Rb2Ag2CrS4 (#72) was studied in r2SCAN+rVV10, where its computed band gap equals 0.62 eV.

BaAg2Se2 (#139) was studied in HSEsol, where its computed band gap equals 1.53 eV.

Within r2SCAN meta-GGA, Cs3LiPb4 (#63) is found to have a computed band gap of 0.81 eV.

Within GW (G0W0 from r2SCAN), BaSrS4 (#5) (start: r²SCAN) is found to have a computed band gap of 3.40 eV.

Within r2SCAN meta-GGA, Hf6C5 (#164) is found to have a computed band gap of 0.00 eV.

Within r2SCAN+rVV10, Bi2CdMnO6 (R3) is found to have a computed band gap of 1.45 eV.

MnFe2Se4 (#23) was studied in HSE06 hybrid DFT, where its computed band gap equals 1.87 eV.

LiY2CuGe2 (Pmmn) was studied in r2SCAN meta-GGA, where its computed band gap equals 0.00 eV.

Within r2SCAN meta-GGA, Re2O(PO4)2F (C2) is found to have a computed band gap of 0.73 eV.

Within r2SCAN meta-GGA, CsRb3Te2 (#11) is found to have a computed band gap of 2.32 eV.

Within optB86b-vdW, Cu2Br3Cl (#1) is found to have a computed band gap of 0.25 eV.

Li2Ni2TiO5 (#8) was studied in r2SCAN+U, where its computed band gap equals 1.65 eV.

Within r2SCAN meta-GGA, NaHSO4 (sodium bisulphate) (#1) is found to have a computed band gap of 6.32 eV.

KNaCdO2 (#15) was studied in HSE06 hybrid DFT, where its computed band gap equals 2.52 eV.

La3BN4 (Cmc21) was studied in r2SCANh, where its computed band gap equals 1.18 eV.

Within DD-r2SCANH, ScB3O6 (P63/m) is found to have a computed band gap of 8.51 eV.